According to PBE0-D3(BJ)/SMD//B3LYP-D4, the reaction of SiF<sub>3</sub>-SiH<sub>3</sub> with H<sub>2</sub>O<sub>2</sub>/HF in water (Si-Si bond oxidation, silicon cluster model) (3 further explicit waters, etchant at 1 mol/L, its parts already together, multistep oxidation) (remark: this method missed its lab check) has an activation free energy at 25 °C (largest rise from the reactants or any earlier minimum) of 50.1 kJ/mol and a log10 of the Eyring rate constant per bond (s⁻¹) at 25 °C and 1 M preassociated etchant of 4.0.